First-principles data

| compound | system | method | remark | result |
|---|---|---|---|---|
| MoO(NH2)Cl2* → MoO(NH2)Cl* + Cl* on the Mo/N-terminated β-Mo2N(001) surface | - | RPBE//rev-vdW-DF2 | the program warned about an electronic state | transition-state energy relative to the adsorbed reactant 0.54 eV |
| reaction (MeCp)* → cyclo[C(CH2)CHCHCHCH]* + H* on Pt(111) | - | optB88-vdW//rev-vdW-DF2 | the same calculation in rev-vdW-DF2 missed its lab check | transition-state energy relative to the adsorbed reactant 0.86 eV |
| elementary step SiCl4* + * → SiCl3* + Cl* on Cu(111) | - | r2SCAN+rVV10//rev-vdW-DF2 | the same calculation in rev-vdW-DF2 missed its lab check | transition-state energy relative to the adsorbed reactant 0.75 eV; TS energy vs. gas-phase reactant 0.23 eV |
| bond scission in SiHN(CH3)2* yielding SiN(CH3)2* + H* on hexagonal MoSi2(10-11) terminated by Si atoms | - | RPBE//rev-vdW-DF2 | - | transition-state energy relative to the adsorbed reactant 0.85 eV |
| acac ligand loss from adsorbed Ir(acac)(CO) to give Ir(CO)* and acac* on Ir(111) | acac: acetylacetonate | optB88-vdW//rev-vdW-DF2 | the same calculation in rev-vdW-DF2 missed its lab check; the saddle has no imaginary mode on a rigid slab | transition-state energy relative to the adsorbed reactant 0.78 eV |
| elementary step BHCl* + * → BCl* + H* on Mo(110) | - | r2SCAN+rVV10//rev-vdW-DF2 | the same calculation in rev-vdW-DF2 missed its lab check | transition-state energy relative to the adsorbed reactant 0.23 eV |
| cleavage of hydrogen from surface-bound CH2CHNCH2, with CH2CNCH2 and H both staying adsorbed, on NiSi2(111) terminated by silicon | - | r2SCAN+rVV10//rev-vdW-DF2 | the same calculation in rev-vdW-DF2 missed its lab check | transition-state energy relative to the adsorbed reactant 1.43 eV; TS energy vs. gas-phase reactant -0.83 eV |
| SiClN(CH3)2* → N(CH3)2* + SiCl* on Co/Si-terminated CoSi(100) | - | rev-vdW-DF2 | this method missed its lab check | transition-state energy relative to the adsorbed reactant 0.92 eV |
| Rh(C2H5)Cl2* dissociation to Rh(C2H4)Cl2* + H* on the RhAl(110) surface exposing both Al and Rh | - | RPBE//rev-vdW-DF2 | - | transition-state energy relative to the adsorbed reactant 1.16 eV |
| dissociation step *CH3C(C)NH → *CH3CNH + *C on the (111) facet of Rh | - | RPBE//rev-vdW-DF2 | - | transition-state energy relative to the adsorbed reactant 0.90 eV |
| reaction CH* → C* + H* on Al-terminated γ-TiAl(110) | - | rev-vdW-DF2 | this method missed its lab check | transition-state energy relative to the adsorbed reactant 1.17 eV |
| the reaction Al(C2H5)2I* → Al(C2H5)2* + I* on Al-terminated θ-CuAl2(001) | - | optB88-vdW//rev-vdW-DF2 | the same calculation in rev-vdW-DF2 missed its lab check; the top lies below the separated reactants or products | transition-state energy relative to the adsorbed reactant 0.17 eV; TS energy vs. gas-phase reactant -1.47 eV |
| SiH2F* -> SiHF* + H* on δ-Ni2Si(100) with Ni termination, in the b < a < c setting | - | RPBE//rev-vdW-DF2 | - | transition-state energy relative to the adsorbed reactant 0.30 eV |
| breakdown of CH3NH already adsorbed on ruthenium (10-15) into CH3* and NH* | - | RPBE//rev-vdW-DF2 | - | transition-state energy relative to the adsorbed reactant 1.65 eV |
| the reaction N(CH3)3* → CH3N(CH2)CH3* + H* on Co(0001) | - | rev-vdW-DF2 | this method missed its lab check | transition-state energy relative to the adsorbed reactant 0.84 eV; TS energy vs. gas-phase reactant -0.18 eV |
| reaction Zn(Me-amd)* → Zn* + Me-amd* on Ni(111) | Me-amd: N,N'-dimethylacetamidinate | rev-vdW-DF2 | this method missed its lab check | transition-state energy relative to the adsorbed reactant 0.16 eV |